Simulation summary

compound, space group, method, formation energy [eV/atom]
MoTa2O8, Cmcm, r²SCAN+rVV10, -2.65
PbBaO2, C2/c, DFT-r2SCAN, -2.04
BePb26S27, R3m, DFT-r2SCAN, -0.67
InAlAs2, Pca21, DFT-r2SCAN, -0.50